Calculated properties

O5 Sb2 Si1 in C2/c by DFT (r2SCAN) => computed band gap 3.9 eV